Relaxed structures from a DFT study of Y on Zr's site next to Y on Zr's site in ZrO2 (P21/c)

They can include metastable forms and reference structures, such as a clean host or a free molecule. Learned potentials proposed many of the starting structures, and made any amorphous part.

A periodic cell (O96Y2Zr46), relaxed in HSE06:
144
Lattice="-4.2653 -10.3944 -5.2491 4.2653 -10.3944 5.2491 -11.1837 5.1972 5.2491" pbc="T T T"
Zr -3.358 -10.164 -3.713
O -4.948 -9.06 -2.732
O -4.496 -11.721 -2.484
O -4.503 -6.541 -2.501
O -7.729 -9.451 -1.88
O -2.637 -14.702 -1.837
O -2.616 -9.489 -1.835
O -2.614 -4.336 -1.829
Zr -6.047 -10.603 -1.533
Zr -6.056 -5.41 -1.529
Zr -3.837 -13.21 -1.104
Zr -8.95 -8.008 -1.097
Zr -3.829 -8.013 -1.096
O -2.101 -17.334 -0.814
O -7.258 -12.069 -0.773
O -2.153 -12.095 -0.796
O -12.391 -6.89 -0.782
O -2.123 -6.906 -0.793
O -7.294 -6.829 -0.719
O -0.315 -14.318 -0.151
O -5.406 -14.328 -0.116
O -10.507 -9.112 -0.112
O -5.395 -9.127 -0.12
O -0.259 -9.112 -0.145
O -10.515 -3.937 -0.116
O -5.382 -3.943 -0.118
O -0.228 -3.932 -0.098
O -0.148 -19.437 -0.036
O -4.934 -11.658 0.133
O -10.063 -6.46 0.138
O -4.931 -6.466 0.113
O -3.076 -13.904 0.781
O -8.165 -8.729 0.752
O -3.072 -8.687 0.79
O -8.15 -3.573 0.764
O -13.286 -3.51 0.785
O -3.065 -3.49 0.797
Zr -1.341 -17.977 1.098
Zr -6.498 -12.77 1.112
Zr -1.386 -12.787 1.103
Zr -11.639 -7.572 1.095
Zr -6.494 -7.577 1.111
Zr -1.375 -7.546 1.084
Zr -11.618 -2.386 1.111
Zr -6.473 -2.396 1.081
Zr -1.342 -2.386 1.079
Zr 0.766 -10.102 1.423
Zr -4.265 -15.38 1.524
Zr 0.891 -15.39 1.539
Zr -4.257 -10.175 1.523
Zr -9.393 -10.15 1.541
Zr -4.242 -4.979 1.512
Zr 0.888 -4.97 1.522
Zr -4.24 0.217 1.506
Zr -9.394 -4.99 1.556
O -2.574 -16.522 1.846
O -2.565 -11.306 1.842
O -12.843 -6.099 1.841
O -2.546 -6.075 1.831
O -7.665 -0.928 1.843
O -2.541 -0.897 1.818
O -7.71 -11.288 1.867
O -7.779 -6.242 2.043
O -5.823 -14.254 2.511
O -0.683 -14.264 2.498
O -10.979 -9.064 2.515
O -5.808 -9.051 2.497
O -0.767 -9.043 2.465
O -10.951 -3.893 2.507
O -5.828 -3.88 2.511
O -0.689 -3.86 2.504
O -5.801 1.333 2.491
O -0.204 -11.719 2.707
O -5.35 -6.518 2.706
O -0.216 -6.532 2.735
O -10.494 -1.37 2.741
O -5.335 -1.345 2.736
O -5.37 -16.923 2.752
O -10.504 -11.687 2.761
O -5.371 -11.728 2.753
O -10.53 -6.545 2.762
O 1.566 -9.541 3.244
O -8.635 -14.685 3.411
O -3.48 -14.68 3.386
O -3.49 -9.515 3.415
O -8.58 -9.35 3.414
O -3.499 -4.303 3.42
O -8.581 -4.219 3.38
O -8.557 0.924 3.406
Zr -6.938 -15.805 3.728
Zr -12.12 -10.63 3.716
Zr -6.914 -10.611 3.723
Zr -1.787 -10.624 3.716
Zr -12.118 -5.428 3.708
Zr -1.777 -5.411 3.727
Zr -6.858 -5.333 3.715
Zr -12.072 -0.228 3.73
Zr -6.895 -0.21 3.73
Zr 0.473 -13.211 4.139
Zr -4.662 -8.005 4.131
Zr 0.456 -8.049 4.103
Zr -9.815 -2.797 4.142
Zr -9.807 -13.181 4.155
Zr -4.692 -13.228 4.155
Zr -9.966 -8.053 4.179
Zr -4.665 -2.8 4.163
Zr -9.831 2.377 4.162
O 2.181 -12.2 4.393
O -2.96 -6.912 4.442
O -2.989 -12.1 4.471
O -8.133 -12.049 4.481
O -8.118 -1.67 4.458
O -8.441 -6.5 4.804
O -6.183 -9.191 5.1
O -1.104 -9.138 5.112
O -6.258 -3.885 5.13
O -11.059 -6.457 5.349
O -5.782 -6.426 5.252
O -5.777 -11.691 5.38
O -0.652 -11.667 5.352
O -10.971 -11.633 5.373
O -0.647 -6.469 5.365
O -10.972 -1.25 5.358
O -5.789 -1.236 5.381
O -10.909 3.908 5.446
O 1.263 -8.758 5.953
O -9.201 -8.71 6.006
O -3.926 -8.68 6.04
O -3.928 -3.491 6.042
O -9.144 -3.396 6.043
O -9.063 1.687 6.033
O -8.557 -5.964 6.146
Zr -2.221 -7.573 6.349
Zr -7.375 -2.351 6.347
Y -7.272 -7.748 6.384
Zr -5.071 -10.215 6.791
Zr -5.149 -4.99 6.767
O -8.564 -11.294 7.09
O -3.421 -6.083 7.072
O -8.578 -0.876 7.081
O -6.66 -3.798 7.723
O -6.614 -9.19 7.858
O -6.215 -6.54 7.978
Y -7.762 -5.323 9.05

A periodic cell (O96Y2Zr46, charge -2), relaxed in HSE06:
144
Lattice="-4.2653 -10.3944 -5.2491 4.2653 -10.3944 5.2491 -11.1837 5.1972 5.2491" pbc="T T T"
Zr -3.374 -10.164 -3.718
O -4.949 -9.062 -2.726
O -4.493 -11.726 -2.464
O -4.485 -6.544 -2.513
O -2.632 -14.719 -1.797
O -7.767 -9.503 -1.828
O -2.61 -9.498 -1.818
O -2.637 -4.345 -1.818
Zr -6.054 -10.613 -1.523
Zr -6.049 -5.419 -1.537
Zr -3.821 -13.212 -1.092
Zr -8.964 -8.011 -1.093
Zr -3.81 -8.013 -1.098
O -2.099 -17.301 -0.79
O -7.249 -12.105 -0.798
O -2.115 -12.101 -0.794
O -12.282 -6.873 -0.756
O -7.232 -6.922 -0.81
O -2.098 -6.91 -0.794
O -0.174 -19.419 -0.053
O -5.392 -14.324 -0.11
O -0.251 -14.314 -0.124
O -10.516 -9.138 -0.117
O -5.383 -9.133 -0.118
O -0.235 -9.133 -0.125
O -10.518 -3.932 -0.116
O -5.399 -3.948 -0.122
O -0.308 -3.995 -0.049
O -4.931 -11.656 0.135
O -9.992 -6.458 0.137
O -4.915 -6.464 0.107
O -3.068 -13.871 0.811
O -8.192 -8.689 0.795
O -3.071 -8.675 0.799
O -13.3 -3.513 0.789
O -8.199 -3.484 0.796
O -3.103 -3.49 0.84
Zr -1.33 -17.973 1.091
Zr -6.499 -12.774 1.102
Zr -1.345 -12.777 1.096
Zr -11.639 -7.572 1.101
Zr -6.487 -7.581 1.087
Zr -1.346 -7.571 1.095
Zr -11.633 -2.379 1.108
Zr -6.478 -2.386 1.089
Zr -1.354 -2.388 1.1
Zr -4.254 -15.369 1.531
Zr 0.903 -15.369 1.526
Zr -9.404 -10.175 1.53
Zr -4.253 -10.177 1.527
Zr 0.882 -10.173 1.512
Zr -9.391 -4.979 1.525
Zr -4.261 -4.988 1.525
Zr 0.895 -4.965 1.528
Zr -4.249 0.223 1.525
O -2.543 -16.47 1.822
O -7.687 -11.281 1.831
O -2.55 -11.282 1.82
O -12.84 -6.087 1.846
O -7.667 -6.076 1.811
O -2.543 -6.083 1.831
O -7.667 -0.904 1.788
O -2.548 -0.881 1.836
O -0.683 -14.267 2.494
O -5.808 -14.238 2.506
O -10.957 -9.055 2.518
O -5.824 -9.059 2.495
O -0.764 -9.053 2.486
O -10.964 -3.868 2.509
O -5.825 -3.867 2.504
O -0.682 -3.861 2.538
O -5.819 1.341 2.502
O -5.352 -16.924 2.745
O -0.235 -11.737 2.735
O -10.506 -6.529 2.743
O -5.354 -6.544 2.719
O -0.223 -6.53 2.744
O -10.509 -1.349 2.744
O -5.35 -1.343 2.737
O -10.5 -11.689 2.756
O -5.363 -11.722 2.751
O -8.637 -14.703 3.42
O -3.502 -14.714 3.431
O -8.633 -9.501 3.412
O -3.512 -9.525 3.429
O 1.526 -9.46 3.368
O -8.641 -4.321 3.421
O -3.511 -4.326 3.438
O -8.617 0.804 3.375
Zr -6.917 -15.802 3.732
Zr -12.088 -10.611 3.728
Zr -6.926 -10.606 3.725
Zr -1.781 -10.608 3.713
Zr -12.086 -5.423 3.719
Zr -6.924 -5.422 3.71
Zr -1.788 -5.409 3.726
Zr -12.074 -0.211 3.727
Zr -6.94 -0.221 3.702
Zr -9.845 -8.019 4.148
Zr -4.695 -8.013 4.142
Zr 0.431 -8.004 4.144
Y -9.866 2.424 4.141
Zr -9.823 -13.199 4.152
Zr -4.688 -13.205 4.154
Zr 0.46 -13.218 4.161
Zr -9.837 -2.823 4.153
Zr -4.695 -2.821 4.155
O -2.969 -12.12 4.433
O -8.12 -6.927 4.413
O -2.972 -6.92 4.443
O -8.112 -1.734 4.435
O 2.136 -12.206 4.488
O -8.12 -12.088 4.462
O -6.252 -9.13 5.108
O -1.123 -9.126 5.132
O -6.261 -3.942 5.119
O -10.98 -6.468 5.347
O -5.79 -6.457 5.302
O -5.795 -11.662 5.368
O -0.658 -11.651 5.363
O -10.951 -11.623 5.365
O -0.669 -6.445 5.377
O -10.935 -1.287 5.367
O -5.796 -1.27 5.375
O -10.983 3.962 5.47
O -9.095 -8.708 6.022
O -3.944 -8.67 6.045
O 1.217 -8.689 6.039
O -9.078 -3.492 6.033
O -3.931 -3.477 6.039
O -9.041 1.671 6.128
Zr -7.376 -7.56 6.332
Zr -7.371 -2.367 6.346
Zr -2.234 -7.57 6.351
Zr -5.133 -10.174 6.782
Zr -5.15 -4.989 6.769
O -8.664 -6.134 6.983
O -8.59 -11.312 7.085
O -3.405 -6.07 7.068
O -8.578 -0.907 7.092
O -6.77 -9.114 7.696
O -6.643 -3.778 7.726
O -6.238 -6.499 7.831
Y -7.832 -5.368 8.969

A periodic cell (O96Y2Zr46), relaxed in DD-r2SCAN (20.6% exact exchange):
144
Lattice="-4.2734 -10.3983 -5.2344 4.2734 -10.3983 5.2344 -11.1317 5.1992 5.2344" pbc="T T T"
Zr -3.36 -10.174 -3.7
O -4.948 -9.06 -2.718
O -4.482 -11.729 -2.483
O -4.489 -6.547 -2.499
O -7.727 -9.479 -1.857
O -2.654 -14.739 -1.806
O -2.634 -9.526 -1.803
O -2.639 -4.377 -1.791
Zr -6.029 -10.603 -1.529
Zr -6.039 -5.407 -1.525
Zr -3.828 -13.211 -1.099
Zr -8.928 -8.007 -1.094
Zr -3.82 -8.011 -1.092
O -2.072 -17.37 -0.838
O -7.217 -12.098 -0.793
O -2.122 -12.132 -0.818
O -12.339 -6.918 -0.8
O -2.091 -6.945 -0.817
O -7.253 -6.857 -0.74
O -5.395 -14.338 -0.109
O -0.321 -14.331 -0.143
O -10.483 -9.118 -0.106
O -5.383 -9.135 -0.113
O -0.261 -9.12 -0.136
O -10.491 -3.939 -0.108
O -5.371 -3.948 -0.113
O -0.232 -3.939 -0.09
O -0.148 -19.448 -0.029
O -4.907 -11.661 0.126
O -10.023 -6.46 0.131
O -4.904 -6.466 0.108
O -3.081 -13.88 0.804
O -8.151 -8.713 0.768
O -3.077 -8.661 0.814
O -8.137 -3.551 0.782
O -13.26 -3.483 0.811
O -3.072 -3.458 0.82
Zr -1.328 -17.989 1.094
Zr -6.47 -12.78 1.109
Zr -1.372 -12.798 1.101
Zr -11.597 -7.581 1.093
Zr -6.465 -7.585 1.108
Zr -1.361 -7.556 1.081
Zr -11.575 -2.39 1.109
Zr -6.445 -2.402 1.079
Zr -1.329 -2.395 1.078
Zr 0.777 -10.115 1.421
Zr -4.245 -15.392 1.519
Zr 0.895 -15.402 1.538
Zr -9.358 -10.16 1.537
Zr -4.237 -10.183 1.519
Zr -4.223 -4.984 1.507
Zr 0.894 -4.979 1.519
Zr -4.22 0.212 1.501
Zr -9.361 -4.997 1.553
O -2.537 -16.502 1.815
O -7.66 -11.27 1.844
O -2.527 -11.281 1.811
O -12.776 -6.074 1.813
O -2.506 -6.048 1.799
O -7.615 -0.903 1.815
O -2.502 -0.871 1.786
O -7.73 -6.223 2.013
O -5.801 -14.257 2.51
O -0.677 -14.267 2.498
O -10.943 -9.068 2.514
O -5.786 -9.051 2.498
O -0.754 -9.047 2.463
O -10.915 -3.891 2.508
O -5.804 -3.877 2.508
O -0.681 -3.859 2.504
O -5.779 1.336 2.49
O -5.333 -16.932 2.737
O -10.451 -11.695 2.749
O -5.332 -11.734 2.739
O -0.182 -11.727 2.692
O -10.48 -6.552 2.749
O -5.315 -6.522 2.697
O -0.195 -6.539 2.72
O -10.442 -1.37 2.729
O -5.298 -1.346 2.723
O 1.564 -9.572 3.25
O -8.612 -14.715 3.424
O -3.473 -14.712 3.397
O -3.482 -9.544 3.428
O -8.552 -9.371 3.429
O -3.488 -4.33 3.431
O -8.559 -4.245 3.397
O -8.534 0.9 3.42
Zr -6.899 -15.806 3.718
Zr -12.066 -10.631 3.706
Zr -6.872 -10.611 3.715
Zr -1.763 -10.623 3.705
Zr -12.063 -5.425 3.698
Zr -1.753 -5.409 3.716
Zr -6.824 -5.333 3.713
Zr -12.021 -0.223 3.722
Zr -6.857 -0.206 3.719
Zr -9.762 -13.182 4.145
Zr -4.66 -13.229 4.142
Zr 0.489 -13.211 4.125
Zr -4.633 -8.003 4.122
Zr 0.473 -8.048 4.09
Zr -9.771 -2.792 4.134
Zr -4.634 -2.797 4.149
Zr -9.926 -8.054 4.17
Zr -9.786 2.384 4.151
O 2.219 -12.239 4.351
O -8.071 -12.077 4.449
O -2.94 -12.132 4.434
O -2.913 -6.94 4.407
O -8.057 -1.697 4.426
O -8.376 -6.544 4.748
O -6.153 -9.194 5.095
O -1.085 -9.144 5.103
O -6.219 -3.887 5.12
O -5.734 -6.428 5.239
O -0.617 -11.669 5.33
O -10.993 -6.457 5.33
O -0.612 -6.472 5.342
O -10.909 -1.249 5.338
O -5.727 -11.691 5.359
O -10.906 -11.637 5.353
O -5.739 -1.234 5.359
O -10.846 3.908 5.426
O -9.183 -8.67 6.031
O -3.906 -8.658 6.044
O 1.269 -8.738 5.954
O -3.905 -3.47 6.045
O -9.029 1.713 6.04
O -8.47 -5.921 6.057
O -9.109 -3.373 6.054
Zr -2.185 -7.582 6.33
Zr -7.324 -2.358 6.33
Y -7.235 -7.746 6.374
Zr -5.105 -4.997 6.748
Zr -5.033 -10.22 6.773
O -8.487 -11.263 7.045
O -3.363 -6.062 7.032
O -8.502 -0.849 7.039
O -6.616 -3.799 7.706
O -6.571 -9.187 7.843
O -6.16 -6.54 7.952
Y -7.703 -5.324 9.031

A periodic cell (O96Y2Zr46, charge -2), relaxed in DD-r2SCAN (20.6% exact exchange):
144
Lattice="-4.2734 -10.3983 -5.2344 4.2734 -10.3983 5.2344 -11.1317 5.1992 5.2344" pbc="T T T"
Zr -3.38 -10.172 -3.706
O -4.953 -9.061 -2.71
O -4.482 -11.732 -2.463
O -4.475 -6.548 -2.511
O -2.652 -14.753 -1.765
O -7.773 -9.535 -1.797
O -2.63 -9.529 -1.787
O -2.659 -4.376 -1.787
Zr -6.04 -10.61 -1.518
Zr -6.036 -5.414 -1.531
Zr -3.815 -13.21 -1.088
Zr -8.944 -8.007 -1.088
Zr -3.805 -8.01 -1.093
O -2.075 -17.337 -0.813
O -7.209 -12.138 -0.821
O -2.091 -12.133 -0.815
O -7.194 -6.951 -0.83
O -12.222 -6.912 -0.782
O -2.076 -6.94 -0.814
O -5.384 -14.331 -0.102
O -0.257 -14.322 -0.115
O -10.493 -9.144 -0.107
O -5.376 -9.138 -0.11
O -0.242 -9.138 -0.117
O -5.391 -3.951 -0.114
O -10.495 -3.934 -0.107
O -0.18 -19.429 -0.046
O -0.313 -3.999 -0.041
O -4.908 -11.656 0.129
O -9.955 -6.454 0.132
O -4.893 -6.462 0.101
O -3.076 -13.845 0.834
O -8.185 -8.661 0.819
O -3.08 -8.648 0.823
O -13.278 -3.485 0.812
O -8.191 -3.454 0.82
O -3.112 -3.456 0.866
Zr -1.322 -17.983 1.09
Zr -6.473 -12.782 1.1
Zr -1.335 -12.786 1.094
Zr -11.6 -7.579 1.099
Zr -6.463 -7.587 1.086
Zr -1.337 -7.577 1.092
Zr -11.592 -2.384 1.105
Zr -6.453 -2.39 1.088
Zr -1.343 -2.393 1.098
Zr -4.237 -15.379 1.527
Zr 0.905 -15.38 1.523
Zr -9.371 -10.182 1.527
Zr -4.236 -10.184 1.524
Zr 0.883 -10.181 1.51
Zr -9.358 -4.984 1.523
Zr -4.243 -4.992 1.522
Zr 0.897 -4.972 1.526
Zr -4.233 0.219 1.522
O -2.508 -16.444 1.793
O -7.636 -11.254 1.801
O -2.515 -11.256 1.792
O -12.774 -6.058 1.817
O -2.508 -6.055 1.803
O -7.617 -6.048 1.783
O -7.613 -0.869 1.757
O -2.512 -0.85 1.805
O -0.678 -14.268 2.495
O -5.789 -14.239 2.507
O -10.923 -9.056 2.518
O -5.804 -9.058 2.497
O -0.76 -9.049 2.488
O -10.93 -3.866 2.511
O -5.805 -3.864 2.505
O -0.677 -3.858 2.538
O -5.801 1.346 2.504
O -5.318 -16.932 2.732
O -10.451 -11.695 2.742
O -5.328 -11.728 2.738
O -0.216 -11.744 2.722
O -10.457 -6.533 2.731
O -5.32 -6.548 2.708
O -0.204 -6.533 2.73
O -10.461 -1.352 2.729
O -5.315 -1.345 2.723
O -8.62 -14.737 3.437
O -3.499 -14.746 3.447
O -3.508 -9.555 3.445
O -8.615 -9.532 3.428
O 1.505 -9.503 3.392
O -8.623 -4.351 3.439
O -8.604 0.77 3.396
O -3.507 -4.356 3.454
Zr -6.882 -15.802 3.723
Zr -12.038 -10.609 3.719
Zr -6.889 -10.603 3.716
Zr -1.76 -10.605 3.705
Zr -12.035 -5.418 3.71
Zr -6.889 -5.418 3.703
Zr -1.767 -5.405 3.717
Zr -12.024 -0.205 3.717
Zr -6.903 -0.214 3.695
Zr -9.782 -13.198 4.141
Zr -4.659 -13.203 4.143
Zr 0.474 -13.216 4.149
Zr -9.802 -8.015 4.138
Zr -4.666 -8.01 4.132
Zr 0.445 -8.002 4.133
Zr -9.794 -2.817 4.144
Zr -4.667 -2.815 4.144
Y -9.821 2.429 4.13
O -2.922 -12.152 4.397
O 2.174 -12.245 4.447
O -8.058 -12.121 4.425
O -8.058 -6.958 4.377
O -2.926 -6.95 4.408
O -8.048 -1.765 4.398
O -6.221 -9.135 5.102
O -1.109 -9.131 5.127
O -6.231 -3.944 5.113
O -5.748 -11.662 5.348
O -0.626 -11.651 5.341
O -10.891 -11.625 5.345
O -10.92 -6.467 5.328
O -5.744 -6.455 5.284
O -10.876 -1.283 5.346
O -0.639 -6.443 5.356
O -5.75 -1.266 5.353
O -10.923 3.967 5.45
O -9.064 -8.682 6.032
O -9.051 -3.461 6.045
O -3.916 -3.447 6.048
O 1.214 -8.66 6.051
O -3.93 -8.642 6.057
O -9.014 1.704 6.14
Zr -7.327 -7.567 6.316
Zr -2.201 -7.577 6.335
Zr -7.322 -2.372 6.329
Zr -5.092 -10.182 6.765
Zr -5.109 -4.994 6.751
O -8.588 -6.102 6.937
O -8.52 -11.289 7.043
O -3.346 -6.04 7.024
O -8.505 -0.877 7.049
O -6.728 -9.114 7.683
O -6.601 -3.776 7.711
O -6.183 -6.504 7.808
Y -7.773 -5.366 8.947

A periodic cell (O96Y2Zr46), relaxed in r2SCAN:
144
Lattice="-4.2817 -10.4501 -5.2588 4.2817 -10.4501 5.2588 -11.1779 5.2251 5.2588" pbc="T T T"
Zr -3.368 -10.221 -3.717
O -4.966 -9.105 -2.73
O -4.491 -11.789 -2.492
O -4.498 -6.581 -2.508
O -7.755 -9.533 -1.857
O -2.664 -14.819 -1.807
O -2.643 -9.58 -1.803
O -2.65 -4.407 -1.788
Zr -6.046 -10.66 -1.532
Zr -6.056 -5.438 -1.529
Zr -3.842 -13.281 -1.105
Zr -8.96 -8.052 -1.101
Zr -3.834 -8.056 -1.098
O -2.077 -17.465 -0.849
O -7.24 -12.162 -0.8
O -2.124 -12.2 -0.828
O -12.383 -6.955 -0.81
O -2.094 -6.987 -0.828
O -7.273 -6.902 -0.755
O -5.417 -14.41 -0.11
O -0.329 -14.409 -0.141
O -10.524 -9.164 -0.108
O -5.405 -9.182 -0.113
O -0.264 -9.168 -0.138
O -10.533 -3.958 -0.109
O -5.395 -3.968 -0.112
O -0.238 -3.959 -0.091
O -0.151 -19.545 -0.027
O -4.92 -11.718 0.129
O -10.056 -6.489 0.131
O -4.917 -6.497 0.112
O -3.095 -13.942 0.817
O -8.185 -8.748 0.782
O -3.089 -8.699 0.824
O -8.172 -3.557 0.796
O -13.31 -3.495 0.823
O -3.086 -3.47 0.831
Zr -1.332 -18.074 1.103
Zr -1.375 -12.858 1.11
Zr -6.492 -12.839 1.117
Zr -11.638 -7.615 1.098
Zr -6.488 -7.616 1.116
Zr -1.365 -7.589 1.089
Zr -11.615 -2.396 1.118
Zr -6.467 -2.409 1.087
Zr -1.334 -2.403 1.087
Zr 0.781 -10.165 1.422
Zr -4.264 -15.464 1.525
Zr 0.893 -15.474 1.545
Zr -9.396 -10.207 1.542
Zr -4.256 -10.229 1.526
Zr -4.244 -5.005 1.515
Zr 0.893 -4.999 1.525
Zr -4.239 0.216 1.507
Zr -9.398 -5.016 1.558
O -2.546 -16.577 1.816
O -7.688 -11.321 1.848
O -2.536 -11.333 1.813
O -12.823 -6.1 1.816
O -2.517 -6.074 1.802
O -7.644 -0.901 1.819
O -2.512 -0.871 1.791
O -7.751 -6.234 2.001
O -5.829 -14.327 2.522
O -0.688 -14.337 2.511
O -10.993 -9.117 2.523
O -5.815 -9.095 2.51
O -0.759 -9.094 2.47
O -10.961 -3.909 2.52
O -5.832 -3.895 2.521
O -0.69 -3.878 2.515
O -5.807 1.344 2.5
O -0.181 -11.786 2.704
O -5.336 -6.555 2.714
O -0.195 -6.575 2.735
O -10.479 -1.377 2.744
O -5.317 -1.354 2.736
O -5.351 -17.017 2.751
O -10.489 -11.757 2.762
O -5.351 -11.793 2.754
O -10.518 -6.59 2.76
O 1.567 -9.629 3.267
O -8.65 -14.794 3.448
O -3.493 -14.793 3.423
O -3.499 -9.595 3.449
O -8.601 -4.276 3.426
O -8.572 0.901 3.443
O -8.593 -9.428 3.456
O -3.505 -4.355 3.453
Zr -6.926 -15.889 3.738
Zr -12.115 -10.692 3.726
Zr -6.9 -10.668 3.735
Zr -1.772 -10.681 3.723
Zr -12.108 -5.458 3.716
Zr -6.855 -5.362 3.74
Zr -1.76 -5.441 3.736
Zr -12.067 -0.227 3.742
Zr -6.885 -0.211 3.738
Zr 0.485 -13.281 4.144
Zr 0.469 -8.096 4.104
Zr -4.657 -8.045 4.14
Zr -9.803 -13.252 4.164
Zr -4.684 -13.298 4.16
Zr -9.976 -8.105 4.185
Zr -9.813 -2.81 4.154
Zr -4.656 -2.816 4.166
Zr -9.831 2.392 4.168
O 2.223 -12.303 4.369
O -2.954 -12.197 4.448
O -2.928 -6.979 4.422
O -8.09 -1.711 4.442
O -8.104 -12.143 4.464
O -8.395 -6.623 4.716
O -6.189 -9.236 5.12
O -1.099 -9.19 5.123
O -6.247 -3.901 5.143
O -5.75 -6.458 5.268
O -10.949 -11.695 5.38
O -5.752 -11.745 5.385
O -0.623 -11.727 5.355
O -11.03 -6.491 5.355
O -0.616 -6.503 5.368
O -10.951 -1.254 5.365
O -5.763 -1.238 5.386
O -10.888 3.929 5.454
O 1.264 -8.778 5.988
O -8.475 -5.914 6.011
O -9.234 -8.696 6.078
O -3.929 -8.697 6.078
O -3.927 -3.483 6.081
O -9.151 -3.383 6.095
O -9.072 1.727 6.074
Y -7.272 -7.777 6.399
Zr -2.198 -7.614 6.361
Zr -7.355 -2.365 6.363
Zr -5.062 -10.264 6.803
Zr -5.134 -5.017 6.778
O -8.525 -11.312 7.071
O -3.384 -6.089 7.061
O -8.54 -0.848 7.065
O -6.657 -3.821 7.742
O -6.611 -9.229 7.877
O -6.198 -6.572 7.989
Y -7.737 -5.354 9.08

A periodic cell (O96Y2Zr46, charge -2), relaxed in r2SCAN:
144
Lattice="-4.2817 -10.4501 -5.2588 4.2817 -10.4501 5.2588 -11.1779 5.2251 5.2588" pbc="T T T"
Zr -3.389 -10.218 -3.726
O -4.971 -9.106 -2.725
O -4.492 -11.791 -2.475
O -4.484 -6.582 -2.522
O -2.658 -14.828 -1.77
O -7.798 -9.585 -1.801
O -2.637 -9.58 -1.791
O -2.665 -4.401 -1.791
Zr -6.058 -10.668 -1.522
Zr -6.053 -5.445 -1.536
Zr -3.829 -13.28 -1.095
Zr -8.976 -8.051 -1.096
Zr -3.819 -8.054 -1.101
O -2.083 -17.426 -0.82
O -7.234 -12.201 -0.828
O -2.098 -12.196 -0.824
O -7.22 -6.987 -0.838
O -2.082 -6.977 -0.823
O -12.267 -6.95 -0.79
O -5.406 -14.403 -0.104
O -0.262 -14.394 -0.117
O -10.534 -9.19 -0.109
O -5.398 -9.184 -0.112
O -0.246 -9.184 -0.118
O -10.536 -3.954 -0.109
O -5.413 -3.971 -0.115
O -0.185 -19.527 -0.049
O -0.317 -4.019 -0.043
O -4.922 -11.714 0.13
O -9.987 -6.485 0.134
O -4.907 -6.493 0.103
O -3.088 -13.912 0.841
O -8.215 -8.702 0.827
O -3.092 -8.689 0.83
O -13.326 -3.499 0.82
O -8.221 -3.469 0.828
O -3.123 -3.471 0.874
Zr -1.326 -18.069 1.097
Zr -6.496 -12.842 1.107
Zr -1.339 -12.845 1.101
Zr -11.641 -7.613 1.106
Zr -6.485 -7.62 1.093
Zr -1.342 -7.61 1.099
Zr -11.633 -2.391 1.113
Zr -6.475 -2.397 1.095
Zr -1.348 -2.4 1.106
Zr -4.256 -15.451 1.532
Zr 0.905 -15.452 1.528
Zr -9.409 -10.229 1.532
Zr -4.255 -10.23 1.528
Zr 0.883 -10.227 1.515
Zr -9.395 -5.004 1.528
Zr -4.263 -5.013 1.527
Zr 0.896 -4.992 1.531
Zr -4.252 0.225 1.527
O -2.52 -16.524 1.797
O -7.665 -11.308 1.805
O -2.526 -11.31 1.796
O -12.822 -6.086 1.821
O -7.647 -6.076 1.788
O -2.52 -6.082 1.807
O -7.644 -0.871 1.762
O -2.524 -0.851 1.809
O -5.816 -14.31 2.518
O -0.687 -14.338 2.506
O -10.969 -9.101 2.528
O -5.831 -9.102 2.508
O -0.769 -9.093 2.498
O -10.975 -3.884 2.521
O -5.833 -3.883 2.516
O -0.687 -3.876 2.548
O -5.829 1.353 2.515
O -5.337 -17.017 2.746
O -0.216 -11.803 2.736
O -10.494 -6.567 2.745
O -5.338 -6.581 2.721
O -0.204 -6.566 2.744
O -10.498 -1.359 2.743
O -5.335 -1.352 2.737
O -10.489 -11.755 2.756
O -5.347 -11.787 2.752
O -8.65 -9.582 3.449
O 1.508 -9.553 3.412
O -8.639 0.773 3.416
O -8.655 -14.814 3.457
O -3.515 -14.822 3.467
O -3.524 -9.605 3.465
O -8.658 -4.376 3.46
O -3.524 -4.38 3.474
Zr -6.909 -15.886 3.743
Zr -12.084 -10.666 3.739
Zr -6.916 -10.661 3.735
Zr -1.768 -10.662 3.725
Zr -12.081 -5.45 3.729
Zr -6.916 -5.45 3.722
Zr -1.776 -5.436 3.737
Zr -12.07 -0.21 3.736
Zr -6.931 -0.22 3.714
Zr -4.689 -8.054 4.149
Y -9.865 2.436 4.149
Zr -9.824 -13.268 4.158
Zr -4.683 -13.273 4.16
Zr 0.469 -13.286 4.167
Zr -9.843 -8.06 4.155
Zr 0.438 -8.046 4.15
Zr -9.836 -2.835 4.161
Zr -4.691 -2.834 4.161
O -8.092 -12.184 4.442
O -2.939 -12.214 4.414
O -8.093 -6.995 4.394
O -2.942 -6.987 4.425
O -8.083 -1.776 4.415
O 2.178 -12.307 4.464
O -6.253 -9.181 5.125
O -1.123 -9.177 5.15
O -6.263 -3.965 5.136
O -5.768 -6.487 5.311
O -10.934 -11.683 5.371
O -5.772 -11.719 5.374
O -0.631 -11.708 5.367
O -10.962 -6.499 5.354
O -0.645 -6.475 5.382
O -10.918 -1.288 5.372
O -5.775 -1.272 5.38
O -10.964 3.987 5.474
O -9.104 -8.722 6.064
O -3.952 -8.682 6.089
O 1.21 -8.7 6.083
O -9.091 -3.476 6.077
O -3.938 -3.462 6.081
O -9.054 1.715 6.171
Zr -7.359 -7.601 6.347
Zr -2.215 -7.609 6.367
Zr -7.355 -2.379 6.36
Zr -5.121 -10.228 6.795
Zr -5.138 -5.016 6.78
O -8.626 -6.13 6.966
O -8.559 -11.342 7.071
O -3.368 -6.068 7.053
O -8.545 -0.879 7.078
O -6.765 -9.157 7.719
O -6.639 -3.796 7.746
O -6.211 -6.537 7.848
Y -7.81 -5.397 8.989
